Simulation summary

compound; case; functional; remark; bond dissociation energy at 0 K [eV]
gas-phase bond fission of IrO2(OH)2 yielding IrO(OH)2 + O; -; r2SCAN-D4//ωB97X-D3(BJ); not checked against measurements; 3.69
gas-phase bond fission of WF2Cl4 yielding WF2Cl3 + Cl; -; B2GP-PLYP-D3(BJ)//ωB97X-D3(BJ); not checked against measurements; 2.55
gas-phase dissociation GeMeBr2 → GeBr2 + CH3; -; ωB97M-V//ωB97X-D3(BJ); not checked against measurements; 1.29
gas-phase dissociation GeH3(NHtBu) → GeH2(NHtBu) + H; -; ωB97M-V//ωB97X-D3(BJ); not checked against measurements; 3.37
gas-phase dissociation GaMe3(NHMe2) → GaMe3 + HNMe2; -; ωB97M-V//ωB97X-D3(BJ); not checked against measurements; 0.86
gas-phase bond fission of SF2Br yielding SFBr + F; -; ωB97M-V//ωB97X-D3(BJ); not checked against measurements; 2.07
gas-phase bond fission of SbO2Br yielding SbOBr + O; -; PBE0-D3(BJ)//ωB97X-D3(BJ); not checked against measurements; 2.14
the gas-phase dissociation ReO2Br → ReO2 + Br; -; PBE0-D3(BJ)//ωB97X-D3(BJ); not checked against measurements; 4.07
gas-phase bond fission of SiClI yielding SiCl + I; -; ωB97M-V//ωB97X-D3(BJ); not checked against measurements; 2.92
gas-phase bond fission of WS2 yielding WS + S; -; r2SCAN-D4//ωB97X-D3(BJ); "not checked against measurements; a ground state's spin is unsure"; 5.76
gas-phase bond fission of Ti(SiH3)Cl3 yielding Ti(SiH3)Cl2 + Cl; -; r2SCAN-D4//ωB97X-D3(BJ); not checked against measurements; 4.54
cleavage of the BH2–SiH3 bond in gas-phase BH2(SiH3); -; B2GP-PLYP-D3(BJ)//ωB97X-D3(BJ); not checked against measurements; 3.57
the gas-phase dissociation InMe3(C2H4) → InMe3 + C2H4; -; PBE0-D3(BJ)//ωB97X-D3(BJ); not checked against measurements; 0.27
the gas-phase dissociation BH2(NH3) → BH2 + NH3; -; B2GP-PLYP-D3(BJ)//ωB97X-D3(BJ); not checked against measurements; 1.24
cleavage of the ScCl3–C2H4 bond in gas-phase ScCl3(C2H4); -; PBE0-D3(BJ)//ωB97X-D3(BJ); not checked against measurements; 0.83
gas-phase dissociation GeEtCl3 → GeCl3 + C2H5; -; PBE0-D3(BJ)//ωB97X-D3(BJ); not checked against measurements; 3.12
gas-phase bond fission of NH3 yielding NH2 + H; -; CCSD(T)//ωB97X-D3(BJ); not checked against measurements; 4.53
gas-phase dissociation ZnMeF → ZnF + CH3; -; PBE0-D3(BJ)//ωB97X-D3(BJ); not checked against measurements; 3.16
gas-phase bond fission of HSCH2CH2SH yielding HSCH2CH2S + H; parent molecule: 1,2-ethanedithiol; r2SCAN-D4//ωB97X-D3(BJ); not checked against measurements; 3.56
gas-phase dissociation Hmmp → mmp + H; parent molecule: 1-methoxy-2-methyl-2-propanol, mmp: 1-methoxy-2-methyl-2-propoxyl radical; ωB97M-V//ωB97X-D3(BJ); not checked against measurements; 4.49
gas-phase bond fission of Co(O)H2 yielding Co(O)H + H; -; ωB97M-V//ωB97X-D3(BJ); "not checked against measurements; the double hybrid and the other functionals disagree; a species has a lower, rearranged form; the neutral has a lower form"; 1.38
gas-phase dissociation Sb(SiMe3)2 → Sb(SiMe3) + SiMe3; -; CCSD(T)//ωB97X-D3(BJ); not checked against measurements; 2.48
cleavage of the MgH–NH2 bond in gas-phase MgH(NH2); -; r2SCAN-D4//ωB97X-D3(BJ); not checked against measurements; 3.37
gas-phase dissociation SiH2(nPr) → SiH(nPr) + H; -; r2SCAN-D4//ωB97X-D3(BJ); not checked against measurements; 3.11